DFT results

[rev-vdW-DF2] bare α-Al2O3(0001), band of the Si-O stretch of O bonded to three Al and Si (mixed with the skeletal bend at Al bonded to six O; symmetric Al-O stretch of O bonded to three Al and Si; one mode per cell) at the reacting site after the step SiMe3(NMe2) → SiMe3* + NMe2*, 1.4 nm² cell (remark: not checked against measurements; the product may have lower forms; less sure, as it couples to atoms that were held): infrared intensity (per cell, field normal to the surface) = 110 km/mol
[RPA@PBEsol//r²SCAN+rVV10] α-quartz SiO2(0001) with an initial geminal silanol density of 9.7 OH nm⁻², following HCl adsorption at 1.4 nm⁻², reaction HCl(g) → HCl(surface, split or whole), cell area 1.44 nm² (remark: not checked against measurements): mean reaction energy (from zero up to this coverage) = -0.12 eV
[LAK on r²SCAN geometries] low-density non-crystalline InGaZnO4 (mass density 5.24 g/cm³), In atom (neighbours O at 2.08, 2.10, 2.14, 2.20, 2.46 and 2.61 Å; nearest metal Ga at 3.03 Å; 4.34 Å from the defect) at an O vacancy (charge +1; the missing O was bonded to 2 In and 1 Zn; nearest metals Zn at 1.9 Å, In at 2.3 Å, In at 2.5 Å, Ga at 3.1 Å and Ga at 3.8 Å) (remark: a learned potential made the glass; this form is never the stable one in HSE06): net s spin on the atom (in its PAW sphere) = 0.005 electrons, net p spin on the atom (in its PAW sphere) = 0.004 electrons, net d spin on the atom (in its PAW sphere) = 0.001 electrons
[scalar-relativistic MP2] H + Si system (two neutral atoms in free space), lowest state found, referenced to the free atoms (remark: not checked against measurements): interaction energy (0.25 Å apart) = 233.4 eV, interaction energy (0.3 Å apart) = 163.1 eV, interaction energy (0.35 Å apart) = 120.2 eV, interaction energy (0.4 Å apart) = 91.99 eV, interaction energy (0.45 Å apart) = 71.93 eV, interaction energy (0.5 Å apart) = 56.81 eV